First-principles data

r²SCAN+rVV10 predicts that the reaction Ru(tmm)(CO)3 → Ru(tmm)(CO)2* + CO (Ru(tmm)(CO)3 = tricarbonyl(trimethylenemethane)ruthenium) on Cl-passivated Si(100)-2×1 with each dimer atom bonded to one Cl (1.18 nm² supercell) (remark: this method missed its lab check on barriers) has a transition-state energy relative to the adsorbed state of 1.88 eV and a transition-state level, with the zero of energy at the separated reactants of 1.51 eV.

ωB97M-V//r²SCAN+rVV10 predicts that the reaction Ge-H* + HfCl4 → Ge-HfCl3* + HCl on H-passivated Ge(100)-2×1 with each dimer atom bonded to one H (1.28 nm² supercell) (remark: r2SCAN+rVV10 missed its lab check on barriers) has a transition-state energy relative to the adsorbed state of 1.71 eV and a transition-state level, with the zero of energy at the separated reactants of 1.04 eV.

optB88-vdW//r²SCAN+rVV10 predicts that the reaction C4H11O3Si* + H2O → Si(nBu)(OH)3 + OH* at a full inhibitor layer of butyltrihydroxysilane (bound by Si(nBu)(OH)3 + OH* → SiC4H11O3* + H2O; 4.2 per nm²) on amorphous HfO2 with 6.7 OH per nm² (1.19 nm² cell) (remark: r2SCAN+rVV10 missed its lab check on layers' densities and losses; a higher saddle may lie on the way; a lower path may exist; one patch of a glass that a learned potential made; the reference surface relaxed to a lower form) has a transition-state energy relative to the adsorbed state of 1.04 eV and a transition-state level, with the zero of energy at the separated reactants of 0.15 eV.

optB88-vdW//r²SCAN+rVV10 predicts that the reaction C6H6N* + H2 → aniline + H* at a full inhibitor layer of aniline (bound by aniline + OH* → C6H6N* + H2O; 2.7 per nm²) on amorphous MoO3 with 4.1 OH/nm² (model of the native oxide on Mo) (1.46 nm² supercell) (remark: r2SCAN+rVV10 missed its lab check on layers' densities and losses; a lower path may exist; a structure isn't fully relaxed; one patch of a glass that a learned potential made) has a transition-state energy relative to the adsorbed state of 1.89 eV and a transition-state level, with the zero of energy at the separated reactants of 1.80 eV.

optB88-vdW//r²SCAN+rVV10 gives the reaction Co(CO)3(NO) → O* + C3CoNO3* at a full inhibitor layer of butanethiol (bound by BuSH → C4H9S* + ½ H2; 5.6 per nm²) on clean TiN (100) facet (1.78 nm² supercell) (remark: not checked against measurements; a higher saddle may lie on the way; an unconfirmed saddle; its electronic state is in doubt; the inhibitors move aside, over an unknown barrier; the reference layer relaxed to a lower form) a transition-state energy relative to the adsorbed state of 2.65 eV.

rev-vdW-DF2//r²SCAN+rVV10 gives the reaction O-H* + NiCp2 → O-Ni(C5H5)* + CpH (NiCp2 = bis(cyclopentadienyl)nickel) on a-SiO2 with an OH site density of 4.1 sites/nm² (1.45 nm² supercell) (remark: r2SCAN+rVV10 missed its lab check on barriers; one patch of a glass that a learned potential made; the adsorbed and transition states count from slightly different forms of the surface; the reference surface relaxed to a lower form; the slab has a lower form) a transition-state energy relative to the adsorbed state of 1.05 eV.

r²SCAN+rVV10 predicts that the reaction O-H* + Hf(MeCp)2Me(OMe) → O-Hf(MeCp)2Me* + MeOH (Hf(MeCp)2Me(OMe) = methoxo(methyl)bis(methylcyclopentadienyl)hafnium) on a-InGaZnO4 with an OH site density of 6.9 sites/nm² (1.16 nm² supercell) (remark: this method missed its lab check on barriers; one patch of a glass that a learned potential made; the slab has a lower form) has a transition-state energy relative to the adsorbed state of 0.62 eV and a transition-state level, with the zero of energy at the separated reactants of -1.03 eV.

rev-vdW-DF2//r²SCAN+rVV10 gives the reaction C3H9Si* → CH3* + C2H6Si* at a full inhibitor layer of chlorotrimethylsilane (bound by SiMe3Cl → SiC3H9* + Cl*; 2.0 per nm²) on bare Mo(110) (1.54 nm² cell) (remark: r2SCAN+rVV10 missed its lab check on layers' densities and losses) a barrier height of 0.40 eV.

rev-vdW-DF2//r²SCAN+rVV10 predicts that the reaction Ru(EtCp)* + H2 → RuH* + EtCpH on amorphous Si3N4 with 4.3 NH2 and 4.3 NH per nm², carrying the product of N-H* + Ru(EtCp)(NC4H4) → N-Ru(EtCp)* + pyrrole (1.16 nm² supercell) (remark: not checked against measurements; a lower path may exist; its edge-sharing tetrahedra may be unusually reactive; one patch of a glass that a learned potential made; the precursor's own reaction is doubtful; the saddle covers only part of the step; the slab has a lower form) has a transition-state energy relative to the adsorbed state of 0.84 eV and a transition-state level, with the zero of energy at the separated reactants of 0.73 eV.

optB88-vdW//r²SCAN+rVV10 predicts that the reaction O-H* + Ru(acac)3 → O-Ru(acac)2* + Hacac (Ru(acac)3 = tris(acetylacetonato)ruthenium) on m-ZrO2(-111) hydroxylated with 4.5 bridging OH nm⁻² (1.33 nm² supercell) (remark: r2SCAN+rVV10 missed its lab check on barriers; a lower, reacted state exists; crowded by its periodic images) has a transition-state energy relative to the adsorbed state of 0.86 eV.

r²SCAN+rVV10 predicts that the reaction C5H7O2* + H2O → Hacac + OH* at a full inhibitor layer of acetylacetone (enol) (bound by Hacac + OH* → C5H7O2* + H2O; 2.5 per nm²) on disordered RuO2 layer on Ru(0001), with 3.8 OH per nm² (a model of ruthenium's native oxide) (1.57 nm² cell) (remark: this method missed its lab check on layers' densities and losses; a higher saddle may lie on the way; an unconfirmed saddle; one patch of a glass that a learned potential made; the saddle covers only an earlier part of the step) has a transition-state energy relative to the adsorbed state of 1.04 eV and a transition-state level, with the zero of energy at the separated reactants of -0.21 eV.

optB88-vdW//r²SCAN+rVV10 gives the reaction Si-H* + SiH3Cl → Si-SiH3* + HCl on (2×1)-reconstructed Si0.5Ge0.5(100) with each dimer atom capped by one H (1.22 nm² supercell) (remark: r2SCAN+rVV10 missed its lab check on barriers; one random arrangement of the alloy) a transition-state energy relative to the adsorbed state of 1.74 eV and a transition-state level, with the zero of energy at the separated reactants of 1.39 eV.